formula  system  theory  remark  result
OH-terminated α-cristobalite SiO$_2$(101) (single silanols, 4.9 nm⁻²)  ordered monolayer of the silanetriol C11H27NO3Si (O-H* + R-Si(OH)3 → O-Si(OH)2R* + H2O, R = 11-aminoundecyl)  BEEF-vdW on rev-vdW-DF2 geometries  this kind of calculation missed its lab check; the silanes aren't cross-linked  packing density with the lowest energy per molecule (out of 2.45 and 4.9) 2.45 molecules/nm²
adsorbate-free Mo(110) surface  ordered monolayer of the amine C8H19N (R-NH2 → RNH2*, R = octyl)  r²SCAN+rVV10 on rev-vdW-DF2 geometries  this kind of calculation missed its lab check  packing density with the lowest energy per molecule (out of 3.58, 4.09 and 4.77) 3.58 molecules/nm²
(-111) face of bare monoclinic HfO$_2$  ordered monolayer of the thiol C2H6S (R-SH → RS* + H*, R = ethyl, H* on a surface anion)  BEEF-vdW on rev-vdW-DF2 geometries  this kind of calculation missed its lab check; at one density or more, protons moved, so the layer isn't quite the equation's product  packing density with the lowest energy per molecule (out of 2.29 and 4.58) 2.29 molecules/nm²
adsorbate-free Cu(111) surface  ordered monolayer of the thiol C4H10S (R-SH → RS* + ½ H2, R = butyl)  rev-vdW-DF2  this kind of calculation missed its lab check; without the metal adatoms that real thiolates bind  packing density with the lowest energy per molecule (out of 3.64, 4.55 and 5.21) 3.64 molecules/nm²